Computed values

With RPBE on r²SCAN+rVV10 geometries, we obtain for a shorted metal-ferroelectric-metal structure of Pca2_1 ZrO2(001) with W(110) as top and bottom electrodes (8 cation planes thick, bcc W strained to fit the film, abrupt single-domain model, polarization counted from cubic fluorite, with 1/2 O added for each outermost cation at its top interface, at the top electrode) (remark: the same calculation in r2SCAN+rVV10 missed its lab check; includes any change in the interface's bonding) a ferroelectric modulation of the electron barrier height (polarisation away from minus towards the electrode) of 0.21 eV. Calculations on a shorted metal-ferroelectric-metal structure of Pca2_1 HfO2(111) with Ru(0001) as top and bottom electrodes (6 cation planes thick, hcp Ru strained to fit the film, abrupt single-domain model, polarization counted from cubic fluorite, with 1/2 O removed and 1/2 N added for each outermost cation at its top interface, at the bottom electrode) with PBEsol on r²SCAN+rVV10 geometries (remark: the same calculation in r2SCAN+rVV10 missed its lab check; includes any change in the interface's bonding) yield a ferroelectric modulation of the electron barrier height (polarisation away from minus towards the electrode) of -0.27 eV. With PBEsol with a finer k-mesh on r²SCAN+rVV10 geometries, we obtain for a shorted metal-ferroelectric-metal structure of Pca2_1 HfO2(001) with Zr-terminated ZrB2(0001) as top and bottom electrodes (8 cation layers thick, AlB2-type ZrB2 strained to match the film, abrupt interfaces, single domain, polarization referenced to cubic fluorite) (remark: the same calculation in r2SCAN+rVV10 missed its lab check; includes any change in the interface's bonding) a ferroelectric modulation of the electron barrier height (polarisation away from minus towards the electrode) of 0.61 eV. Calculations on a shorted metal-ferroelectric-metal structure of Pca2_1 Hf0.5Zr0.5O2(111) with Ru(0001) as top and bottom electrodes (6 cation planes thick, ordered alloy, hcp Ru strained to fit the film, abrupt single-domain model, polarization counted from cubic fluorite, with Ta in place of the metal of the electrode's first plane at its top interface, at the bottom electrode) with RPBE on r²SCAN+rVV10 geometries (remark: the same calculation in r2SCAN+rVV10 missed its lab check; an electrode reconstructed; includes any change in the interface's bonding) yield a ferroelectric modulation of the electron barrier height (polarisation away from minus towards the electrode) of -0.25 eV.